| Crystal | System | Functional | Remark | Result |
|---|---|---|---|---|
| amorphous indium gallium oxide with an atomic In:Ga ratio of 1:2 | 108 O atoms, pristine structure from quench run 6 | LAK on r2SCAN geometries | such values missed their lab check; a learned potential made the glass | mean absolute ¹⁷O quadrupolar coupling constant C_Q over all sites 4.37 MHz; mean absolute ¹⁷O C_Q of the 84 OM3 sites (M = metal) 4.79 MHz; mean absolute ¹⁷O C_Q of the 22 OM4 sites (M = metal) 2.65 MHz |
| amorphous Ga-Zn oxide (Ga:Zn = 1:5) | 78 O atoms, defect-free, quenched sample 7 | LAK on r2SCAN geometries | such values missed their lab check; a learned potential made the glass | mean absolute ¹⁷O quadrupolar coupling constant C_Q over all sites 2.90 MHz; mean absolute ¹⁷O C_Q of the 23 OM3 sites (M = metal) 4.04 MHz; mean absolute ¹⁷O C_Q of the 52 OM4 sites (M = metal) 2.42 MHz; mean absolute ¹⁷O C_Q of the 3 OM5 sites (M = metal) 2.50 MHz |
| amorphous indium gallium oxide with an atomic In:Ga ratio of 2:1 | 108 O atoms, pristine structure from quench run 3 | r2SCAN with semicore states | such values missed their lab check; a learned potential made the glass | mean absolute ¹⁷O quadrupolar coupling constant C_Q over all sites 3.56 MHz; mean absolute ¹⁷O C_Q of the 52 OM3 sites (M = metal) 4.76 MHz; mean absolute ¹⁷O C_Q of the 54 OM4 sites (M = metal) 2.45 MHz |
| amorphous indium zinc oxide with an atomic In:Zn ratio of 1:5 | defects: none | DFT (r2SCAN) | such values missed their lab check; a learned potential made the glass | ensemble average of the mean ¹⁷O C_Q magnitude over 6 quenched structures 2.42 MHz; average absolute oxygen-17 quadrupole coupling constant C_Q (smallest of 6 quenched samples) 2.32 MHz; maximum over 6 quenched structures of the average absolute quadrupolar coupling C_Q for ¹⁷O 2.55 MHz; 1σ spread of the average magnitude of the ¹⁷O nuclear quadrupole coupling constant (C_Q) over 6 quenched structures 0.08 MHz; average absolute ⁶⁷Zn quadrupole coupling constant C_Q over 6 quenched models 19.9 MHz; lowest average absolute ⁶⁷Zn quadrupole coupling constant C_Q of 6 quenched models 18.9 MHz |
| amorphous Ga-Zn oxide (Ga:Zn = 1:1) | 90 O atoms, defect-free, quenched sample 6 | LAK on r2SCAN geometries | such values missed their lab check; a learned potential made the glass | mean absolute ¹⁷O quadrupolar coupling constant C_Q over all sites 4.05 MHz; mean absolute ¹⁷O C_Q of the 66 OM3 sites (M = metal) 4.59 MHz; mean absolute ¹⁷O C_Q of the 24 OM4 sites (M = metal) 2.59 MHz |
| amorphous oxide with a metal composition of In:Ga:Zn = 1:4:1 | 102 O atoms, pristine structure from quench run 5 | LAK on r2SCAN geometries | such values missed their lab check; a learned potential made the glass | mean absolute ¹⁷O quadrupolar coupling constant C_Q over all sites 4.40 MHz; mean absolute ¹⁷O C_Q of the 78 OM3 sites (M = metal) 4.87 MHz; mean absolute ¹⁷O C_Q of the 24 OM4 sites (M = metal) 2.86 MHz |
| amorphous oxide with a metal composition of In:Ga:Zn = 1:3:6 | defects: none | r2SCAN with semicore states | such values missed their lab check; a learned potential made the glass | ensemble average of the mean ¹⁷O C_Q magnitude over 8 quenched structures 3.59 MHz; average absolute oxygen-17 quadrupole coupling constant C_Q (smallest of 8 quenched samples) 3.25 MHz; maximum over 8 quenched structures of the average absolute quadrupolar coupling C_Q for ¹⁷O 3.85 MHz; 1σ spread of the average magnitude of the ¹⁷O nuclear quadrupole coupling constant (C_Q) over 8 quenched structures 0.21 MHz; average absolute ⁶⁷Zn quadrupole coupling constant C_Q over 8 quenched models 23.1 MHz; lowest average absolute ⁶⁷Zn quadrupole coupling constant C_Q of 8 quenched models 21.2 MHz |
| amorphous oxide with a metal composition of In:Ga:Zn = 3:1:1 | 98 O atoms, pristine structure from quench run 5 | LAK on r2SCAN geometries | such values missed their lab check; a learned potential made the glass | mean absolute ¹⁷O quadrupolar coupling constant C_Q over all sites 3.22 MHz; mean absolute ¹⁷O C_Q of the 47 OM3 sites (M = metal) 4.36 MHz; mean absolute ¹⁷O C_Q of the 51 OM4 sites (M = metal) 2.17 MHz |
| amorphous In-Ga oxide (In:Ga = 1:1) | defect-free | DFT (r2SCAN) | such values missed their lab check; a learned potential made the glass | ensemble average of the mean ¹⁷O C_Q magnitude over 8 quenched structures 4.19 MHz; average absolute oxygen-17 quadrupole coupling constant C_Q (smallest of 8 quenched samples) 3.92 MHz; maximum over 8 quenched structures of the average absolute quadrupolar coupling C_Q for ¹⁷O 4.43 MHz; 1σ spread of the average magnitude of the ¹⁷O nuclear quadrupole coupling constant (C_Q) over 8 quenched structures 0.18 MHz; average magnitude of the ⁷¹Ga quadrupole coupling constant C_Q, mean of 8 quenched samples 16.6 MHz; mean size of the quadrupole coupling C_Q of ⁷¹Ga, lowest of 8 quenched samples 15.3 MHz |
| amorphous oxide with a metal composition of In:Ga:Zn = 1:2:1 | 99 O atoms, pristine structure from quench run 6 | LAK on r2SCAN geometries | such values missed their lab check; a learned potential made the glass | mean absolute ¹⁷O quadrupolar coupling constant C_Q over all sites 4.07 MHz; mean absolute ¹⁷O C_Q of the 71 OM3 sites (M = metal) 4.64 MHz; mean absolute ¹⁷O C_Q of the 28 OM4 sites (M = metal) 2.60 MHz |
| amorphous In-Ga-Zn oxide (In:Ga:Zn = 1:1:4) | 84 O atoms, defect-free, quenched sample 6 | r2SCAN with semicore states | such values missed their lab check; a learned potential made the glass | mean absolute ¹⁷O quadrupolar coupling constant C_Q over all sites 3.01 MHz; mean absolute ¹⁷O C_Q of the 25 OM3 sites (M = metal) 4.43 MHz; mean absolute ¹⁷O C_Q of the 59 OM4 sites (M = metal) 2.41 MHz |
| amorphous indium zinc oxide with an atomic In:Zn ratio of 2:1 | defects: none | r2SCAN with semicore states | such values missed their lab check; a learned potential made the glass | ensemble average of the mean ¹⁷O C_Q magnitude over 8 quenched structures 2.75 MHz; average absolute oxygen-17 quadrupole coupling constant C_Q (smallest of 8 quenched samples) 2.61 MHz; maximum over 8 quenched structures of the average absolute quadrupolar coupling C_Q for ¹⁷O 2.94 MHz; 1σ spread of the average magnitude of the ¹⁷O nuclear quadrupole coupling constant (C_Q) over 8 quenched structures 0.10 MHz; average absolute ⁶⁷Zn quadrupole coupling constant C_Q over 8 quenched models 21.5 MHz; lowest average absolute ⁶⁷Zn quadrupole coupling constant C_Q of 8 quenched models 20.2 MHz |
| amorphous indium gallium oxide with an atomic In:Ga ratio of 1:5 | 108 O atoms, pristine structure from quench run 6 | r2SCAN with semicore states | such values missed their lab check; a learned potential made the glass | mean absolute ¹⁷O quadrupolar coupling constant C_Q over all sites 5.25 MHz; mean absolute ¹⁷O C_Q of the 6 OM2 sites (M = metal) 5.12 MHz; mean absolute ¹⁷O C_Q of the 94 OM3 sites (M = metal) 5.41 MHz; mean absolute ¹⁷O C_Q of the 8 OM4 sites (M = metal) 3.38 MHz |